We ran RPBE//r2SCAN+rVV10 on (benzene)(1,3-cyclohexadiene)ruthenium adsorbed on pristine Cu(111) (0.88 nm² cell) (remark: not checked against measurements) and found that its ΔE_ads for the molecularly adsorbed state (negative = stable) is 0.54 eV.